Computed values

S0.73Si0.2Ge0.07 glass was studied in r2SCAN+D3 (remark: a learned potential made the glass), where its energy of formation equals -0.445 eV per atom.
S0.56Sb0.24Ge0.2 glass was studied in r2SCAN+D3 (remark: a learned potential made the glass), where its energy of formation equals -0.199 eV per atom.
Within r2SCAN+D3, S0.66As0.27Ge0.07 glass (remark: a learned potential made the glass) is found to have an energy of formation of -0.102 eV per atom.
Te0.561As0.24Ge0.115Se0.084 glass was studied in r2SCAN+D3 (remark: a learned potential made the glass), where its energy of formation equals 0.0644 eV per atom.
La0.45Si0.33Al0.22Ox glass was studied in r²SCAN (remark: a learned potential made the glass), where its energy of formation equals -3.368 eV per atom.
Within r²SCAN, Mg0.41Al0.35Ta0.24Ox glass (remark: a learned potential made the glass) is found to have an energy of formation of -2.994 eV per atom.
Within r2SCAN+D3, Se0.45As0.4Ga0.1Te0.05 glass (remark: a learned potential made the glass) is found to have an energy of formation of -0.123 eV per atom.
Si0.86Al0.14Ox glass was studied in r²SCAN (remark: a learned potential made the glass), where its energy of formation equals -2.923 eV per atom.
germanium-tellurium glass (25 at.% Ge and 75 at.% Te) was studied in r2SCAN+D3 (remark: a learned potential made the glass), where its energy of formation equals 0.0586 eV per atom.
amorphous As27Ge18Te45.6S9.3 was studied in r2SCAN+D3 (remark: a learned potential made the glass), where its energy of formation equals 0.0482 eV per atom.
Te0.451As0.27Sb0.18Se0.099 glass was studied in r2SCAN+D3 (remark: a learned potential made the glass), where its energy of formation equals 0.0368 eV per atom.
amorphous Sr50Al29Si21 oxide was studied in r²SCAN (remark: a learned potential made the glass), where its energy of formation equals -3.181 eV per atom.
Al0.405Y0.36Si0.145Ti0.09Ox glass was studied in r²SCAN (remark: a learned potential made the glass), where its energy of formation equals -3.361 eV per atom.
Se0.454As0.29S0.256 glass was studied in r2SCAN+D3 (remark: a learned potential made the glass), where its energy of formation equals 0.00435 eV per atom.
Within r²SCAN, Al0.47Si0.35Y0.18Ox glass (remark: a learned potential made the glass) is found to have an energy of formation of -3.175 eV per atom.
Te0.599Ge0.27Se0.131 glass was studied in r2SCAN+D3 (remark: a learned potential made the glass), where its energy of formation equals 0.0227 eV per atom.
Si0.54Mg0.26Al0.2Ox glass was studied in r²SCAN (remark: a learned potential made the glass), where its energy of formation equals -2.959 eV per atom.
Within r²SCAN, La0.5Si0.43Ti0.07Ox glass (remark: a learned potential made the glass) is found to have an energy of formation of -3.373 eV per atom.
amorphous Si15Ga12Te73 was studied in r2SCAN+D3 (remark: a learned potential made the glass), where its energy of formation equals -0.0468 eV per atom.
S0.413Sb0.24Se0.232Ge0.115 glass was studied in r2SCAN+D3 (remark: a learned potential made the glass), where its energy of formation equals -0.209 eV per atom.
Si0.37La0.36Al0.2Ta0.07Ox glass was studied in r²SCAN (remark: a learned potential made the glass), where its energy of formation equals -3.291 eV per atom.
Si0.435Al0.405Y0.16Ox glass was studied in r²SCAN (remark: a learned potential made the glass), where its energy of formation equals -3.132 eV per atom.
Within r2SCAN+D3, S0.349Sb0.24Se0.196Ge0.115Ga0.1 glass (remark: a learned potential made the glass) is found to have an energy of formation of -0.298 eV per atom.
Within r2SCAN+D3, S0.5As0.31Ge0.19 glass (remark: a learned potential made the glass) is found to have an energy of formation of -0.135 eV per atom.
Si0.85Al0.15Ox glass was studied in r²SCAN (remark: a learned potential made the glass), where its energy of formation equals -2.918 eV per atom.
Within r²SCAN, silicon aluminum oxynitride glass (Si0.595Al0.405O1.307N0.327) (remark: a learned potential made the glass) is found to have an energy of formation of -2.54 eV per atom.
Within r2SCAN+D3, S0.4Ge0.35As0.25 glass (remark: a learned potential made the glass) is found to have an energy of formation of -0.0994 eV per atom.
Se0.642Si0.19Te0.088Sb0.08 glass was studied in r2SCAN+D3 (remark: a learned potential made the glass), where its energy of formation equals -0.244 eV per atom.
La0.5Al0.31Si0.19Ox glass was studied in r²SCAN (remark: a learned potential made the glass), where its energy of formation equals -3.406 eV per atom.
Within r2SCAN+D3, gallium-arsenic-selenium glass (10 at.% Ga, 40 at.% As and 50 at.% Se) (remark: a learned potential made the glass) is found to have an energy of formation of -0.138 eV per atom.
Within r2SCAN+D3, amorphous As19Ge7Sb7Se67 (remark: a learned potential made the glass) is found to have an energy of formation of -0.0807 eV per atom.
Within r²SCAN, Si0.46Y0.27Al0.165Ta0.105Ox glass (remark: a learned potential made the glass) is found to have an energy of formation of -3.183 eV per atom.